Computed values

1. Pd2Cu3In (space group P-62m), on the lattice of Au2Cu3In: r²SCAN basal-plane ρ_e-ph at 300 K 9.866 μΩ cm, phonon-limited resistivity along the c axis at 300 K 9.348 μΩ cm, λ_e-ph 0.309, electronic mean free path ℓ at 300 K 12.76 nm
2. IrAlO4 (space group No. 109): PBEsol (remark: doubtful) basal-plane ρ_e-ph at 300 K 24.60 μΩ cm, phonon-limited resistivity along the c axis at 300 K 55.03 μΩ cm, λ_e-ph 0.118, electronic mean free path ℓ at 300 K 12.24 nm
3. BaCuSnGe2 (space group No. 107): PBEsol basal-plane ρ_e-ph at 300 K 11.01 μΩ cm, phonon-limited resistivity along the c axis at 300 K 59.00 μΩ cm, λ_e-ph 0.328, electronic mean free path ℓ at 300 K 12.06 nm
4. NbRu3 (space group No. 139): PBEsol basal-plane ρ_e-ph at 300 K 16.46 μΩ cm, phonon-limited resistivity along the c axis at 300 K 14.39 μΩ cm, λ_e-ph 0.715, electronic mean free path ℓ at 300 K 4.110 nm
5. CaPdSi (space group No. 129): r²SCAN basal-plane ρ_e-ph at 300 K 25.75 μΩ cm, phonon-limited resistivity along the c axis at 300 K 63.58 μΩ cm, λ_e-ph 0.548, electronic mean free path ℓ at 300 K 4.665 nm
6. Ag3Rh (space group No. 194): PBEsol basal-plane ρ_e-ph at 300 K 11.88 μΩ cm, phonon-limited resistivity along the c axis at 300 K 26.68 μΩ cm, λ_e-ph 0.168, electronic mean free path ℓ at 300 K 14.92 nm
7. TiHfCu2Ge4 (space group No. 99), on the lattice of TiTaCu2Ge4: r²SCAN basal-plane ρ_e-ph at 300 K 21.15 μΩ cm, phonon-limited resistivity along the c axis at 300 K 37.33 μΩ cm, λ_e-ph 0.428, electronic mean free path ℓ at 300 K 6.458 nm
8. hcp Sn (space group P63/mmc): PBEsol (remark: doubtful) basal-plane ρ_e-ph at 300 K 13.90 μΩ cm, phonon-limited resistivity along the c axis at 300 K 11.99 μΩ cm, λ_e-ph 1.413; vs experimental value: Sn (phase not stated): electron–phonon coupling constant = 0.72 (empirical value); Sn (tetragonal, I41/amd): resistivity = 9.9 μΩ cm (single crystal, in the basal plane, 293 K), resistivity = 13.3 μΩ cm (along c, 298 K)